Relaxed structures from a DFT study of these cases:
- a 2-atom Pd cluster on bare RuAl(110)
- a single Pd adatom on bare RuAl(110)
- a 3-atom Pd cluster on bare RuAl(110)
- a 4-atom Pd cluster on bare RuAl(110)
- a 5-atom Pd cluster on bare RuAl(110)
- a 6-atom Pd cluster on bare RuAl(110)

They can include metastable forms and reference structures, such as a clean host or a free molecule. Learned potentials proposed many of the starting structures, and made any amorphous part.

A slab (Al32PdRu32), relaxed in PBEsol with the first 32 atoms held:
65
Lattice="11.9071 0 0 -5.9535 8.4196 0 0 0 24.8" pbc="T T F"
Al 1.488 0 2
Al 4.465 0 2
Al 7.442 0 2
Al 10.419 0 2
Ru 0 2.105 2
Ru 2.977 2.105 2
Ru 5.954 2.105 2
Ru 8.93 2.105 2
Al -1.488 4.21 2
Al 1.488 4.21 2
Al 4.465 4.21 2
Al 7.442 4.21 2
Ru -2.977 6.315 2
Ru 0 6.315 2
Ru 2.977 6.315 2
Ru 5.954 6.315 2
Ru 0 0 4.105
Ru 2.977 0 4.105
Ru 5.954 0 4.105
Ru 8.93 0 4.105
Al -1.488 2.105 4.105
Al 1.488 2.105 4.105
Al 4.465 2.105 4.105
Al 7.442 2.105 4.105
Ru -2.977 4.21 4.105
Ru 0 4.21 4.105
Ru 2.977 4.21 4.105
Ru 5.954 4.21 4.105
Al -4.465 6.315 4.105
Al -1.488 6.315 4.105
Al 1.488 6.315 4.105
Al 4.465 6.315 4.105
Al 1.487 0.001 6.177
Ru 0 2.105 6.186
Ru 2.97 2.107 6.182
Ru 5.954 2.105 6.212
Ru 8.937 2.104 6.182
Al -1.486 4.21 6.177
Al 1.486 4.212 6.177
Al 4.47 4.214 6.196
Al 7.438 4.213 6.195
Ru -2.977 6.315 6.196
Ru -0.001 6.311 6.191
Ru 2.977 6.315 6.195
Ru 5.954 6.319 6.191
Al -1.485 8.417 6.195
Al 1.484 8.416 6.195
Al 4.467 8.418 6.177
Ru 5.953 0.053 8.299
Al -1.477 2.104 8.289
Al 1.477 2.105 8.289
Al 4.352 2.107 8.292
Al 7.555 2.103 8.293
Ru -2.94 4.241 8.261
Ru 0.001 4.215 8.265
Ru 2.938 4.246 8.264
Ru 5.955 4.157 8.3
Al 4.499 6.277 8.295
Al 7.413 6.279 8.296
Al -1.458 6.351 8.296
Al 1.454 6.352 8.295
Ru -3.012 8.388 8.262
Ru 3.015 8.384 8.264
Ru 5.953 8.414 8.265
Pd 5.953 2.105 10.086

A slab (Al32PdRu32, net moment 0.6 μB), relaxed in r2SCAN+rVV10 with the first 32 atoms held:
65
Lattice="11.9071 0 0 -5.9535 8.4196 0 0 0 24.8" pbc="T T F"
Al 1.488 0 2
Al 4.465 0 2
Al 7.442 0 2
Al 10.419 0 2
Ru 0 2.105 2
Ru 2.977 2.105 2
Ru 5.954 2.105 2
Ru 8.93 2.105 2
Al -1.488 4.21 2
Al 1.488 4.21 2
Al 4.465 4.21 2
Al 7.442 4.21 2
Ru -2.977 6.315 2
Ru 0 6.315 2
Ru 2.977 6.315 2
Ru 5.954 6.315 2
Ru 0 0 4.105
Ru 2.977 0 4.105
Ru 5.954 0 4.105
Ru 8.93 0 4.105
Al -1.488 2.105 4.105
Al 1.488 2.105 4.105
Al 4.465 2.105 4.105
Al 7.442 2.105 4.105
Ru -2.977 4.21 4.105
Ru 0 4.21 4.105
Ru 2.977 4.21 4.105
Ru 5.954 4.21 4.105
Al -4.465 6.315 4.105
Al -1.488 6.315 4.105
Al 1.488 6.315 4.105
Al 4.465 6.315 4.105
Al 1.489 0.001 6.182
Al 10.418 0 6.181
Ru 0 2.105 6.191
Ru 2.971 2.105 6.188
Ru 5.954 2.105 6.223
Ru 8.936 2.105 6.188
Al -1.489 4.21 6.181
Al 1.489 4.21 6.181
Al 4.468 4.215 6.197
Al 7.439 4.215 6.197
Ru -2.977 6.315 6.197
Ru 0 6.307 6.193
Ru 2.977 6.315 6.197
Ru 5.954 6.323 6.193
Al -1.486 8.415 6.197
Al 1.486 8.415 6.198
Ru 5.953 0.049 8.319
Al -1.48 2.105 8.271
Al 1.48 2.104 8.271
Al 4.356 2.106 8.282
Al 7.551 2.104 8.282
Ru -2.94 4.243 8.295
Ru 0.001 4.213 8.291
Ru 2.939 4.244 8.295
Ru 5.954 4.161 8.319
Al 4.497 6.277 8.274
Al 7.411 6.279 8.274
Al -1.457 6.351 8.274
Al 1.456 6.352 8.274
Ru -3.013 8.387 8.295
Ru 3.014 8.386 8.295
Ru 5.953 8.416 8.291
Pd 5.953 2.105 10.103

A slab (Al32PdRu32), relaxed in RPBE with the first 32 atoms held:
65
Lattice="11.9071 0 0 -5.9535 8.4196 0 0 0 24.8" pbc="T T F"
Al 1.488 0 2
Al 4.465 0 2
Al 7.442 0 2
Al 10.419 0 2
Ru 0 2.105 2
Ru 2.977 2.105 2
Ru 5.954 2.105 2
Ru 8.93 2.105 2
Al -1.488 4.21 2
Al 1.488 4.21 2
Al 4.465 4.21 2
Al 7.442 4.21 2
Ru -2.977 6.315 2
Ru 0 6.315 2
Ru 2.977 6.315 2
Ru 5.954 6.315 2
Ru 0 0 4.105
Ru 2.977 0 4.105
Ru 5.954 0 4.105
Ru 8.93 0 4.105
Al -1.488 2.105 4.105
Al 1.488 2.105 4.105
Al 4.465 2.105 4.105
Al 7.442 2.105 4.105
Ru -2.977 4.21 4.105
Ru 0 4.21 4.105
Ru 2.977 4.21 4.105
Ru 5.954 4.21 4.105
Al -4.465 6.315 4.105
Al -1.488 6.315 4.105
Al 1.488 6.315 4.105
Al 4.465 6.315 4.105
Al 1.489 0.001 6.235
Al 10.419 0.001 6.235
Ru 0 2.105 6.237
Ru 2.975 2.105 6.237
Ru 8.932 2.105 6.237
Al -1.488 4.209 6.235
Al 1.488 4.209 6.235
Ru -2.977 6.315 6.242
Ru 0 6.308 6.238
Ru 2.977 6.315 6.242
Ru 5.954 6.322 6.238
Ru 5.954 2.105 6.267
Al 4.471 4.215 6.252
Al 7.436 4.215 6.252
Al -1.483 8.415 6.252
Al 1.482 8.415 6.252
Ru 5.953 0.041 8.42
Al -1.481 2.105 8.384
Al 1.482 2.104 8.384
Al 4.367 2.106 8.403
Al 7.54 2.104 8.403
Ru -2.943 4.242 8.385
Ru 0 4.212 8.387
Ru 2.942 4.243 8.385
Ru 5.954 4.168 8.42
Al -1.458 6.347 8.385
Al 1.456 6.348 8.385
Al 4.497 6.281 8.385
Al 7.411 6.283 8.385
Ru -3.01 8.387 8.385
Ru 3.011 8.386 8.385
Ru 5.953 8.417 8.387
Pd 5.953 2.105 10.287

A slab (Al32Pd2Ru32), relaxed in PBEsol with the first 32 atoms held:
66
Lattice="11.9071 0 0 -5.9535 8.4196 0 0 0 24.8" pbc="T T F"
Al 1.488 0 2
Al 4.465 0 2
Al 7.442 0 2
Al 10.419 0 2
Ru 0 2.105 2
Ru 2.977 2.105 2
Ru 5.954 2.105 2
Ru 8.93 2.105 2
Al -1.488 4.21 2
Al 1.488 4.21 2
Al 4.465 4.21 2
Al 7.442 4.21 2
Ru -2.977 6.315 2
Ru 0 6.315 2
Ru 2.977 6.315 2
Ru 5.954 6.315 2
Ru 0 0 4.105
Ru 2.977 0 4.105
Ru 5.954 0 4.105
Ru 8.93 0 4.105
Al -1.488 2.105 4.105
Al 1.488 2.105 4.105
Al 4.465 2.105 4.105
Al 7.442 2.105 4.105
Ru -2.977 4.21 4.105
Ru 0 4.21 4.105
Ru 2.977 4.21 4.105
Ru 5.954 4.21 4.105
Al -4.465 6.315 4.105
Al -1.488 6.315 4.105
Al 1.488 6.315 4.105
Al 4.465 6.315 4.105
Al 1.495 0.008 6.191
Al 4.465 0.009 6.214
Al 7.437 0.007 6.191
Ru -0.002 2.097 6.199
Ru 2.979 2.113 6.199
Ru 5.953 2.112 6.198
Ru 8.931 2.098 6.199
Al -1.488 4.201 6.215
Al 1.482 4.202 6.191
Al 4.466 4.212 6.165
Al 7.447 4.204 6.191
Ru -2.995 6.316 6.184
Ru 0.019 6.314 6.184
Ru 2.98 6.313 6.183
Ru 5.95 6.316 6.183
Al 4.464 8.418 6.167
Al -1.489 6.31 8.181
Ru 8.966 0.032 8.259
Ru 11.87 0.035 8.259
Al 4.468 2.025 8.293
Al 1.49 2.105 8.292
Al 7.44 2.105 8.292
Al -1.491 2.182 8.293
Ru 0.047 4.23 8.31
Ru 3.017 4.175 8.259
Ru 5.915 4.178 8.258
Ru 8.883 4.232 8.308
Al 1.589 6.311 8.299
Al 4.465 6.316 8.277
Al 7.342 6.315 8.298
Ru -3.023 8.397 8.309
Ru 0.046 8.395 8.307
Pd -2.919 6.315 10.102
Pd -0.059 6.322 10.102

A slab (Al32Pd2Ru32), relaxed in PBEsol with the first 32 atoms held:
66
Lattice="11.9071 0 0 -5.9535 8.4196 0 0 0 24.8" pbc="T T F"
Al 1.488 0 2
Al 4.465 0 2
Al 7.442 0 2
Al 10.419 0 2
Ru 0 2.105 2
Ru 2.977 2.105 2
Ru 5.954 2.105 2
Ru 8.93 2.105 2
Al -1.488 4.21 2
Al 1.488 4.21 2
Al 4.465 4.21 2
Al 7.442 4.21 2
Ru -2.977 6.315 2
Ru 0 6.315 2
Ru 2.977 6.315 2
Ru 5.954 6.315 2
Ru 0 0 4.105
Ru 2.977 0 4.105
Ru 5.954 0 4.105
Ru 8.93 0 4.105
Al -1.488 2.105 4.105
Al 1.488 2.105 4.105
Al 4.465 2.105 4.105
Al 7.442 2.105 4.105
Ru -2.977 4.21 4.105
Ru 0 4.21 4.105
Ru 2.977 4.21 4.105
Ru 5.954 4.21 4.105
Al -4.465 6.315 4.105
Al -1.488 6.315 4.105
Al 1.488 6.315 4.105
Al 4.465 6.315 4.105
Al 1.501 8.419 6.141
Al 1.476 0.006 6.158
Al 4.464 0.003 6.206
Al 10.416 0 6.184
Ru -0.005 2.111 6.192
Ru 2.984 2.103 6.208
Ru 5.952 2.096 6.218
Ru 8.932 2.103 6.19
Al -1.498 4.209 6.188
Al 1.491 4.207 6.179
Al 4.467 4.205 6.172
Al 7.449 4.207 6.202
Ru -2.977 6.322 6.217
Ru 0.005 6.321 6.189
Ru 2.98 6.309 6.184
Ru 5.944 6.311 6.185
Ru 0.004 0.026 8.251
Ru 6.054 0.012 8.298
Ru 8.872 0.004 8.251
Al 1.515 2.104 8.29
Al 10.385 2.09 8.303
Al 7.469 2.181 8.294
Ru 0.005 4.162 8.258
Ru 2.997 4.229 8.259
Ru 5.901 4.21 8.268
Ru -2.949 4.255 8.31
Al -1.37 6.321 8.306
Al 1.493 6.275 8.283
Al 7.361 6.292 8.297
Al 4.454 6.365 8.299
Ru -3.04 8.381 8.3
Al 4.435 2.087 8.359
Pd -2.927 6.441 10.11
Pd 4.494 0.395 10.259

A slab (Al32Pd2Ru32, net moment 1 μB), relaxed in r2SCAN+rVV10 with the first 32 atoms held:
66
Lattice="11.9071 0 0 -5.9535 8.4196 0 0 0 24.8" pbc="T T F"
Al 1.488 0 2
Al 4.465 0 2
Al 7.442 0 2
Al 10.419 0 2
Ru 0 2.105 2
Ru 2.977 2.105 2
Ru 5.954 2.105 2
Ru 8.93 2.105 2
Al -1.488 4.21 2
Al 1.488 4.21 2
Al 4.465 4.21 2
Al 7.442 4.21 2
Ru -2.977 6.315 2
Ru 0 6.315 2
Ru 2.977 6.315 2
Ru 5.954 6.315 2
Ru 0 0 4.105
Ru 2.977 0 4.105
Ru 5.954 0 4.105
Ru 8.93 0 4.105
Al -1.488 2.105 4.105
Al 1.488 2.105 4.105
Al 4.465 2.105 4.105
Al 7.442 2.105 4.105
Ru -2.977 4.21 4.105
Ru 0 4.21 4.105
Ru 2.977 4.21 4.105
Ru 5.954 4.21 4.105
Al -4.465 6.315 4.105
Al -1.488 6.315 4.105
Al 1.488 6.315 4.105
Al 4.465 6.315 4.105
Al 1.498 0.007 6.192
Al 4.465 0.012 6.212
Al 7.432 0.007 6.192
Ru -0.001 2.091 6.2
Ru 2.978 2.119 6.2
Ru 5.952 2.119 6.2
Ru 8.931 2.091 6.2
Al -1.488 4.198 6.213
Al 1.478 4.203 6.193
Al 4.465 4.216 6.167
Al 7.452 4.203 6.193
Ru -2.99 6.315 6.196
Ru 0.014 6.315 6.196
Ru 2.977 6.315 6.191
Ru 5.953 6.315 6.191
Al 4.465 8.414 6.168
Al -1.488 6.313 8.191
Ru 8.965 0.031 8.289
Ru 11.872 0.031 8.288
Al 4.466 2.028 8.271
Al 1.489 2.105 8.27
Al 7.441 2.106 8.269
Al -1.489 2.18 8.271
Ru 0.043 4.228 8.333
Ru 3.014 4.179 8.288
Ru 5.917 4.18 8.288
Ru 8.887 4.228 8.334
Al 1.576 6.313 8.287
Al 4.465 6.316 8.26
Al 7.354 6.315 8.287
Ru -3.02 8.401 8.333
Ru 0.044 8.401 8.333
Pd -2.927 6.316 10.13
Pd -0.05 6.317 10.13

A slab (Al32Pd2Ru32), relaxed in RPBE with the first 32 atoms held:
66
Lattice="11.9071 0 0 -5.9535 8.4196 0 0 0 24.8" pbc="T T F"
Al 1.488 0 2
Al 4.465 0 2
Al 7.442 0 2
Al 10.419 0 2
Ru 0 2.105 2
Ru 2.977 2.105 2
Ru 5.954 2.105 2
Ru 8.93 2.105 2
Al -1.488 4.21 2
Al 1.488 4.21 2
Al 4.465 4.21 2
Al 7.442 4.21 2
Ru -2.977 6.315 2
Ru 0 6.315 2
Ru 2.977 6.315 2
Ru 5.954 6.315 2
Ru 0 0 4.105
Ru 2.977 0 4.105
Ru 5.954 0 4.105
Ru 8.93 0 4.105
Al -1.488 2.105 4.105
Al 1.488 2.105 4.105
Al 4.465 2.105 4.105
Al 7.442 2.105 4.105
Ru -2.977 4.21 4.105
Ru 0 4.21 4.105
Ru 2.977 4.21 4.105
Ru 5.954 4.21 4.105
Al -4.465 6.315 4.105
Al -1.488 6.315 4.105
Al 1.488 6.315 4.105
Al 4.465 6.315 4.105
Al 1.5 0.005 6.246
Al 7.431 0.005 6.246
Ru -0.001 2.094 6.244
Ru 2.978 2.116 6.244
Ru 5.952 2.116 6.244
Ru 8.931 2.094 6.244
Al 1.477 4.205 6.246
Al 4.465 4.216 6.223
Al 7.453 4.205 6.246
Ru 2.975 6.315 6.236
Ru 5.956 6.315 6.236
Al 4.465 8.413 6.223
Al 4.465 0.011 6.269
Al -1.488 4.199 6.269
Ru -2.982 6.315 6.251
Ru 0.006 6.315 6.25
Al -1.488 6.314 8.347
Ru 8.962 0.03 8.379
Ru 11.875 0.031 8.379
Al 4.466 2.038 8.379
Al 1.489 2.105 8.378
Al 7.442 2.105 8.377
Al -1.489 2.172 8.379
Ru 0.041 4.221 8.423
Ru 3.01 4.18 8.378
Ru 5.921 4.18 8.379
Ru 8.888 4.221 8.423
Al 1.572 6.314 8.398
Al 4.465 6.316 8.368
Al 7.358 6.315 8.398
Ru -3.018 8.409 8.424
Ru 0.041 8.408 8.424
Pd -2.969 6.316 10.319
Pd -0.005 6.317 10.319

A slab (Al32Pd3Ru32), relaxed in PBEsol with the first 32 atoms held:
67
Lattice="11.9071 0 0 -5.9535 8.4196 0 0 0 24.8" pbc="T T F"
Al 1.488 0 2
Al 4.465 0 2
Al 7.442 0 2
Al 10.419 0 2
Ru 0 2.105 2
Ru 2.977 2.105 2
Ru 5.954 2.105 2
Ru 8.93 2.105 2
Al -1.488 4.21 2
Al 1.488 4.21 2
Al 4.465 4.21 2
Al 7.442 4.21 2
Ru -2.977 6.315 2
Ru 0 6.315 2
Ru 2.977 6.315 2
Ru 5.954 6.315 2
Ru 0 0 4.105
Ru 2.977 0 4.105
Ru 5.954 0 4.105
Ru 8.93 0 4.105
Al -1.488 2.105 4.105
Al 1.488 2.105 4.105
Al 4.465 2.105 4.105
Al 7.442 2.105 4.105
Ru -2.977 4.21 4.105
Ru 0 4.21 4.105
Ru 2.977 4.21 4.105
Ru 5.954 4.21 4.105
Al -4.465 6.315 4.105
Al -1.488 6.315 4.105
Al 1.488 6.315 4.105
Al 4.465 6.315 4.105
Al 7.411 0.004 6.161
Al 10.45 0.004 6.161
Ru 0.006 2.103 6.21
Ru 2.977 2.1 6.191
Ru 5.948 2.104 6.21
Ru 8.93 2.09 6.22
Al -1.487 4.2 6.175
Al 1.502 4.208 6.196
Al 4.452 4.208 6.195
Al 7.441 4.2 6.176
Ru -2.977 6.303 6.186
Ru -0.008 6.311 6.191
Ru 2.977 6.334 6.225
Ru 5.962 6.311 6.191
Al -4.454 8.415 6.157
Al -1.499 8.415 6.157
Ru 2.977 0.006 8.246
Ru 2.976 8.362 8.235
Ru 0.056 0.022 8.288
Ru 5.899 0.022 8.288
Al 1.518 2.136 8.303
Al 4.436 2.135 8.303
Al 7.47 2.13 8.343
Al 10.391 2.129 8.342
Ru -0.022 4.199 8.264
Ru 5.975 4.199 8.264
Ru -2.976 4.261 8.252
Ru 2.977 4.253 8.312
Al -4.468 6.334 8.298
Al -1.486 6.335 8.298
Al 1.392 6.303 8.323
Al 4.562 6.304 8.323
Pd 2.977 6.516 10.137
Pd 7.516 0.517 10.27
Pd 10.346 0.517 10.269

A slab (Al32Pd3Ru32), relaxed in PBEsol with the first 32 atoms held:
67
Lattice="11.9071 0 0 -5.9535 8.4196 0 0 0 24.8" pbc="T T F"
Al 1.488 0 2
Al 4.465 0 2
Al 7.442 0 2
Al 10.419 0 2
Ru 0 2.105 2
Ru 2.977 2.105 2
Ru 5.954 2.105 2
Ru 8.93 2.105 2
Al -1.488 4.21 2
Al 1.488 4.21 2
Al 4.465 4.21 2
Al 7.442 4.21 2
Ru -2.977 6.315 2
Ru 0 6.315 2
Ru 2.977 6.315 2
Ru 5.954 6.315 2
Ru 0 0 4.105
Ru 2.977 0 4.105
Ru 5.954 0 4.105
Ru 8.93 0 4.105
Al -1.488 2.105 4.105
Al 1.488 2.105 4.105
Al 4.465 2.105 4.105
Al 7.442 2.105 4.105
Ru -2.977 4.21 4.105
Ru 0 4.21 4.105
Ru 2.977 4.21 4.105
Ru 5.954 4.21 4.105
Al -4.465 6.315 4.105
Al -1.488 6.315 4.105
Al 1.488 6.315 4.105
Al 4.465 6.315 4.105
Al 1.488 0 6.215
Al 7.442 0 6.178
Al 10.42 0.002 6.175
Ru -0.005 2.111 6.226
Ru 2.995 2.105 6.173
Ru 5.954 2.102 6.184
Ru 8.931 2.111 6.205
Al -1.488 4.21 6.225
Al 1.499 4.211 6.151
Al 4.465 4.21 6.181
Al 7.432 4.209 6.152
Ru -2.972 6.309 6.226
Ru 0 6.308 6.205
Ru 2.976 6.318 6.184
Ru 5.935 6.315 6.173
Al -1.49 8.418 6.176
Al 1.62 2.032 8.243
Ru 2.957 4.23 8.249
Ru 5.973 4.189 8.249
Al 7.31 6.387 8.244
Ru 5.947 0.031 8.254
Ru 11.824 0.05 8.305
Al 4.458 2.131 8.287
Al 7.449 2.086 8.289
Ru 0.122 4.151 8.328
Ru 8.809 4.269 8.327
Al 1.482 6.335 8.289
Al 4.472 6.289 8.287
Ru -2.895 8.37 8.305
Ru 2.985 8.39 8.254
Al 10.293 2.168 8.353
Al -1.362 6.254 8.351
Pd 0.098 2.087 10.097
Pd -3.071 6.33 10.097
Pd -1.489 4.206 10.322

A slab (Al32Pd3Ru32), relaxed in PBEsol with the first 32 atoms held:
67
Lattice="11.9071 0 0 -5.9535 8.4196 0 0 0 24.8" pbc="T T F"
Al 1.488 0 2
Al 4.465 0 2
Al 7.442 0 2
Al 10.419 0 2
Ru 0 2.105 2
Ru 2.977 2.105 2
Ru 5.954 2.105 2
Ru 8.93 2.105 2
Al -1.488 4.21 2
Al 1.488 4.21 2
Al 4.465 4.21 2
Al 7.442 4.21 2
Ru -2.977 6.315 2
Ru 0 6.315 2
Ru 2.977 6.315 2
Ru 5.954 6.315 2
Ru 0 0 4.105
Ru 2.977 0 4.105
Ru 5.954 0 4.105
Ru 8.93 0 4.105
Al -1.488 2.105 4.105
Al 1.488 2.105 4.105
Al 4.465 2.105 4.105
Al 7.442 2.105 4.105
Ru -2.977 4.21 4.105
Ru 0 4.21 4.105
Ru 2.977 4.21 4.105
Ru 5.954 4.21 4.105
Al -4.465 6.315 4.105
Al -1.488 6.315 4.105
Al 1.488 6.315 4.105
Al 4.465 6.315 4.105
Al -1.502 4.211 6.141
Al 4.479 4.209 6.142
Al 1.487 0.004 6.166
Al 4.465 0 6.183
Al 10.419 0 6.221
Ru 0.003 2.113 6.231
Ru 2.978 2.115 6.205
Ru 5.953 2.101 6.184
Ru 8.911 2.103 6.173
Al 1.489 4.21 6.23
Al 7.442 4.21 6.188
Ru -2.976 6.319 6.184
Ru -0.001 6.305 6.206
Ru 2.974 6.307 6.231
Ru 5.973 6.317 6.173
Al 1.49 8.416 6.166
Al 10.277 1.997 8.248
Al 4.607 6.423 8.248
Ru 5.983 0.03 8.256
Ru 0.118 0.054 8.307
Al 4.462 2.059 8.29
Al 7.445 2.157 8.29
Ru -0.169 4.144 8.326
Ru -2.934 4.226 8.252
Ru 5.912 4.194 8.252
Ru 3.145 4.276 8.326
Al 7.439 6.263 8.29
Al -1.485 6.361 8.29
Ru -3.006 8.39 8.256
Ru 2.859 8.366 8.307
Al 1.627 2.196 8.351
Al 1.349 6.224 8.352
Pd -0.09 2.085 10.091
Pd 3.068 6.335 10.091
Pd 1.488 4.211 10.294

A slab (Al32Pd3Ru32), relaxed in PBEsol with the first 32 atoms held:
67
Lattice="11.9071 0 0 -5.9535 8.4196 0 0 0 24.8" pbc="T T F"
Al 1.488 0 2
Al 4.465 0 2
Al 7.442 0 2
Al 10.419 0 2
Ru 0 2.105 2
Ru 2.977 2.105 2
Ru 5.954 2.105 2
Ru 8.93 2.105 2
Al -1.488 4.21 2
Al 1.488 4.21 2
Al 4.465 4.21 2
Al 7.442 4.21 2
Ru -2.977 6.315 2
Ru 0 6.315 2
Ru 2.977 6.315 2
Ru 5.954 6.315 2
Ru 0 0 4.105
Ru 2.977 0 4.105
Ru 5.954 0 4.105
Ru 8.93 0 4.105
Al -1.488 2.105 4.105
Al 1.488 2.105 4.105
Al 4.465 2.105 4.105
Al 7.442 2.105 4.105
Ru -2.977 4.21 4.105
Ru 0 4.21 4.105
Ru 2.977 4.21 4.105
Ru 5.954 4.21 4.105
Al -4.465 6.315 4.105
Al -1.488 6.315 4.105
Al 1.488 6.315 4.105
Al 4.465 6.315 4.105
Al 1.486 0.006 6.159
Al 4.465 0.008 6.218
Al 7.444 0.005 6.159
Ru -0.003 2.097 6.195
Ru 2.982 2.108 6.211
Ru 5.948 2.107 6.211
Ru 8.933 2.097 6.195
Al -1.488 4.198 6.205
Al 1.481 4.202 6.196
Al 4.466 4.21 6.163
Al 7.449 4.202 6.196
Ru -2.992 6.32 6.188
Ru 0.015 6.32 6.188
Ru 2.982 6.31 6.182
Ru 5.948 6.311 6.182
Al 4.465 8.416 6.18
Ru 0.021 0.024 8.249
Ru 8.909 0.024 8.249
Al -1.488 6.281 8.197
Al -1.489 2.117 8.302
Al 1.499 2.135 8.29
Al 4.466 2.062 8.342
Al 7.431 2.135 8.289
Ru 0.018 4.207 8.307
Ru 3.028 4.21 8.262
Ru 5.902 4.211 8.262
Ru 8.912 4.207 8.307
Al 1.556 6.282 8.291
Al 7.374 6.283 8.291
Al 4.465 6.369 8.287
Ru -3.059 8.401 8.325
Ru 0.082 8.401 8.325
Pd -2.909 6.437 10.128
Pd -0.068 6.437 10.128
Pd 4.465 0.432 10.315

A slab (Al32Pd3Ru32, net moment 0.6 μB), relaxed in r2SCAN+rVV10 with the first 32 atoms held:
67
Lattice="11.9071 0 0 -5.9535 8.4196 0 0 0 24.8" pbc="T T F"
Al 1.488 0 2
Al 4.465 0 2
Al 7.442 0 2
Al 10.419 0 2
Ru 0 2.105 2
Ru 2.977 2.105 2
Ru 5.954 2.105 2
Ru 8.93 2.105 2
Al -1.488 4.21 2
Al 1.488 4.21 2
Al 4.465 4.21 2
Al 7.442 4.21 2
Ru -2.977 6.315 2
Ru 0 6.315 2
Ru 2.977 6.315 2
Ru 5.954 6.315 2
Ru 0 0 4.105
Ru 2.977 0 4.105
Ru 5.954 0 4.105
Ru 8.93 0 4.105
Al -1.488 2.105 4.105
Al 1.488 2.105 4.105
Al 4.465 2.105 4.105
Al 7.442 2.105 4.105
Ru -2.977 4.21 4.105
Ru 0 4.21 4.105
Ru 2.977 4.21 4.105
Ru 5.954 4.21 4.105
Al -4.465 6.315 4.105
Al -1.488 6.315 4.105
Al 1.488 6.315 4.105
Al 4.465 6.315 4.105
Al 1.487 0.001 6.174
Al 4.465 0 6.191
Al 10.419 0 6.21
Ru 0.004 2.112 6.235
Ru 2.974 2.11 6.209
Ru 5.954 2.1 6.187
Ru 8.915 2.105 6.177
Al -1.503 4.215 6.152
Al 1.489 4.21 6.219
Al 4.479 4.205 6.152
Al 7.442 4.21 6.197
Ru -2.977 6.32 6.187
Ru 0.003 6.31 6.21
Ru 2.973 6.308 6.235
Ru 5.969 6.315 6.177
Al 1.49 8.419 6.174
Al 10.293 2.031 8.233
Al 4.591 6.388 8.232
Ru 0.083 0.04 8.328
Ru 5.985 0.037 8.287
Al 4.454 2.061 8.27
Al 1.604 2.173 8.339
Al 7.455 2.155 8.27
Ru -2.938 4.236 8.283
Ru -0.125 4.159 8.343
Ru 5.914 4.184 8.283
Ru 3.102 4.261 8.343
Al 1.373 6.247 8.339
Al 7.429 6.265 8.27
Al -1.477 6.359 8.271
Ru -3.008 8.383 8.287
Ru 2.894 8.38 8.328
Pd -0.106 2.077 10.113
Pd 3.084 6.343 10.114
Pd 1.488 4.211 10.348

A slab (Al32Pd3Ru32), relaxed in RPBE with the first 32 atoms held:
67
Lattice="11.9071 0 0 -5.9535 8.4196 0 0 0 24.8" pbc="T T F"
Al 1.488 0 2
Al 4.465 0 2
Al 7.442 0 2
Al 10.419 0 2
Ru 0 2.105 2
Ru 2.977 2.105 2
Ru 5.954 2.105 2
Ru 8.93 2.105 2
Al -1.488 4.21 2
Al 1.488 4.21 2
Al 4.465 4.21 2
Al 7.442 4.21 2
Ru -2.977 6.315 2
Ru 0 6.315 2
Ru 2.977 6.315 2
Ru 5.954 6.315 2
Ru 0 0 4.105
Ru 2.977 0 4.105
Ru 5.954 0 4.105
Ru 8.93 0 4.105
Al -1.488 2.105 4.105
Al 1.488 2.105 4.105
Al 4.465 2.105 4.105
Al 7.442 2.105 4.105
Ru -2.977 4.21 4.105
Ru 0 4.21 4.105
Ru 2.977 4.21 4.105
Ru 5.954 4.21 4.105
Al -4.465 6.315 4.105
Al -1.488 6.315 4.105
Al 1.488 6.315 4.105
Al 4.465 6.315 4.105
Al 4.465 0 6.235
Al 7.448 0.003 6.234
Ru 5.951 2.104 6.234
Ru 8.918 2.109 6.223
Al -1.488 4.213 6.216
Al 4.465 4.207 6.215
Al 7.442 4.21 6.239
Ru -2.974 6.316 6.234
Ru 5.966 6.311 6.222
Al -4.47 8.417 6.234
Al 10.419 0 6.268
Ru 0.007 2.109 6.273
Ru 2.969 2.108 6.261
Al 1.488 4.21 6.286
Ru 0.008 6.312 6.261
Ru 2.969 6.311 6.272
Al 10.316 2.051 8.328
Al 4.568 6.37 8.327
Ru 0.067 0.027 8.422
Ru 5.966 0.035 8.373
Al 4.448 2.082 8.384
Al 7.454 2.139 8.379
Ru -2.951 4.237 8.368
Ru 5.928 4.184 8.368
Al -1.472 6.338 8.384
Al 7.43 6.281 8.379
Ru -2.989 8.384 8.373
Ru 2.91 8.393 8.423
Al 1.576 2.15 8.469
Ru -0.085 4.171 8.465
Ru 3.063 4.249 8.463
Al 1.401 6.27 8.468
Pd -0.161 2.046 10.308
Pd 3.137 6.37 10.306
Pd 1.49 4.209 10.555
